First-principles data

Calculations on SnCdSeTe [R3m, No. 160] with r2SCAN yield a calculated electronic band gap of 0.0 eV.
Calculations on the (11-20) surface of LiNbS3 [R-3] (9.2 Å film) with HSE06@PBE yield a calculated electronic band gap of 1.8 eV.
With PBEsol, we obtain for the L10 NiFe (101) surface (6.1 Å thick film) a calculated electronic band gap of 0.0 eV.
With PW91, we obtain for ZnMn₂Se₄ [Fd-3m, No. 227] a calculated electronic band gap of 0.0 eV.
With HSE06, we obtain for KInTe₂ [I4/mcm, No. 140] a calculated electronic band gap of 1.7 eV.
With HSE06@PBE, we obtain for NaNCO [R3m] a calculated electronic band gap of 6.0 eV.
Calculations on the (11-20) surface of PbCdSeTe [R3m] (8.5 Å film) with HSEsol yield a calculated electronic band gap of 1.5 eV.
With PBEsol, we obtain for the LiFeF₄ (100) surface [Cmmm, No. 65] (9.7 Å thick film) (remark: not the ground state) a calculated electronic band gap of 0.0 eV.
Calculations on NbSn₂S₄Se₂ [Cm, No. 8] with LDA yield a calculated electronic band gap of 0.0 eV.
With PBE, we obtain for the (0001) surface of InCu3O2 [R-3m] (6.5 Å film) a calculated electronic band gap of 0.9 eV.
Calculations on CaPd₂Si₂ [I4/mmm, No. 139] with LDA yield a calculated electronic band gap of 0.0 eV.
Calculations on GeHfO₄ [Cmmm, No. 65] with HSE06@PBE yield a calculated electronic band gap of 3.3 eV.
With r2SCAN+rVV10, we obtain for ZrMo₂S₆ [Cm, No. 8] a calculated electronic band gap of 0.0 eV.
With r2SCAN, we obtain for the 3C-GaP (110) surface (11.5 Å thick film) a calculated electronic band gap of 1.4 eV. Measurements on bulk GaP (sphalerite, F-43m) find a band gap of 2.24 eV (298 K).
Calculations on polar orthorhombic HfO₂ [Pca2₁, No. 29] with PBE yield a calculated electronic band gap of 4.5 eV. In the lab, HfO2 (amorphous) shows a band gap of 5.7 eV (electron energy loss spectroscopy).
With GLLB-SC, we obtain for ordered WS₁.₅Se₀.₅ [Pm, No. 6] a calculated electronic band gap of 1.5 eV.